Calculated properties

* amorphous In-Zn oxide (In:Zn = 1:2), Zn atom (neighbours O at 1.93, 1.94 and 1.95 Å; H at 1.65 Å; nearest metal In at 2.91 Å; 1.65 Å from the defect) at an O vacancy holding two H (charge +2; as one H on metal and a hydroxyl; the missing O was bonded to 2 In and 1 Zn; nearest metals Zn at 1.9 Å, In at 2.0 Å, In at 2.0 Å, In at 3.2 Å and Zn at 3.9 Å): HSE06 on r²SCAN geometries (remark: such values missed their lab check; a learned potential made the glass) nuclear quadrupole coupling constant C_Q of ⁶⁷Zn 10.3 MHz, EFG tensor asymmetry 0.45
* O_i defect in amorphous In-Ga-Zn oxide, cation ratio In:Ga:Zn = 1:1:2, at a site where it rests at charge 0 as a peroxide ion, with O bonded to Zn at 1.97 Å, In at 2.17 Å, and O bonded to Zn at 2.06 Å, Zn at 2.06 Å, Zn at 2.41 Å: HSE06 (relaxed in HSE06) (remark: a learned potential made the glass; not checked against measurements, and a related check on crystals missed; one site in one model) U_eff -0.98 eV
* monoclinic ZrO2, Cl-on-O substitution (Cl_O), O site, CN = 3 (Zr), d_avg = 2.09 Å, M = 0 μB (q = +1), 1 μB (q = 0): DD-r²SCAN + one-dimensional multiphonon theory with HSE06 coupling (remark: from an extrapolated curve; near or past the s-wave limit, so it only shows fast capture; such values missed their lab check badly, and real capture can be far faster) direct nonradiative multiphonon electron capture cross section at T = 300 K, initial charge state +1 1.7e-12 cm²
* crystalline germanium (Fd-3m) with 3.4×10²⁰ cm⁻³ of titanium impurities occupying 0.781% of the lattice sites, neutral dopants arranged periodically, fixed undoped r2SCAN cell, without spin-orbit interaction, E_c evaluated at L: DFT-r2SCAN (remark: not checked against measurements) number of free charge carriers in the host bands per impurity atom 0.00
* reaction Ti(NH2)Cp2* → TiCp2* + NH2* on N/Ti-terminated TiN(100): rev-vdW-DF2 (remark: this method missed its lab check) reaction barrier measured from the adsorbed reactant 1.64 eV
* amorphous oxide of In and Zn in the atomic ratio 1:3, Zn atom (with a share of the trapped electrons; neighbours O at 1.93 and 2.05 Å; nearest metal Zn at 2.37 Å; 1.65 Å from the defect) at an O vacancy with one H 3.2 Å away (charge -1; as H on metal; the missing O was bonded to 4 Zn; the metals nearest to the vacant site are Zn at 1.5 Å, Zn at 1.6 Å, Zn at 2.0 Å, Zn at 2.7 Å and Zn at 3.2 Å): DFT-r2SCAN (remark: not checked against measurements; a learned potential made the glass; it may ionize in a larger cell; metals trap two of the electrons, and in HSE06 such forms are almost never as stable as charge +1; without the cell's charged background, about 0.2 eV higher per unit of positive charge; with the core hole its sign may differ) initial-state contribution to the Zn 1s binding energy shift from the average over Zn atoms in the defect-free film 0.97 eV, defect-induced initial-state shift in the Zn 1s binding energy of the same atom 1.09 eV
* V_O + H + F complex near the a-Al2O3/a-SiO2 interface, 0.6 angstroms inside the Al2O3 (amorphous) from interface 1: DFT-HSE06 (remark: one site in one model; shallow levels aren't counted; includes a wider rearrangement of the stack) stable charge state at the a-Al2O3 VBM 2 e, equilibrium charge state at E_F = E_C in a-Al2O3 0.00 e
* 2H-AlN, complex formed by a Mg-on-Al substitution and a Be-on-Al substitution (Mg_Al–Be_Al), charge 0, spin 1, about C1 symmetry, nucleus: Mg with 4 N at 1.99 to 2.21 Å, part of the defect, 3.8 Å from the atom with the most spin: PBEsol on HSE06 geometries e²qQ/h for ²⁵Mg 14.7 MHz, spin-up minus spin-down electron count in the atom's Voronoi cell 0.027 electrons
* Al(CH3)3I* dissociating to Al(CH3)3* + I* on Al/Cu-terminated θ-CuAl2(101): rev-vdW-DF2 (remark: this method puts whole depositions too far uphill) reaction energy with each species adsorbed separately -0.38 eV
* a-In–Ga–Zn–O with cation ratio In:Ga:Zn = 1:3:6, O atom (bonded to 2 Ga and 1 Zn; 2.91 Å from the defect) at an O vacancy (charge +2; the missing O was bonded to 2 Ga and 1 Zn; nearest metals Ga at 2.0 Å, Zn at 2.5 Å, Zn at 3.1 Å, Ga at 3.2 Å and Zn at 3.4 Å): HSE06 on r²SCAN geometries (remark: such values missed their lab check; a learned potential made the glass; includes a lasting rearrangement of the glass) ¹⁷O quadrupole coupling C_Q (eQV_zz/h) -3.93 MHz
* a-In–Ga–Zn–O with cation ratio In:Ga:Zn = 1:4:1, Ga atom (bonded to 5 O at 1.87 to 2.06 Å), no defects, quench #5: HSE06 on r²SCAN geometries (remark: such values missed their lab check; a learned potential made the glass) C_Q (e²qQ/h) of ⁷¹Ga 20.9 MHz
* baddeleyite-type HfO2, complex formed by a Zr-on-Hf substitution and a Nb-on-Hf substitution (Zr_Hf–Nb_Hf), charge -1, spin 1, about C1 symmetry, nucleus: Nb with 7 O at 2.11 to 2.28 Å, part of the defect and with the most spin: DFT-HSE06 (remark: transition-metal guests' couplings missed their lab check; the orbital term is left out, and may be large) anisotropic hyperfine constant b of ⁹³Nb (A∥ = a + 2b) 26.0 MHz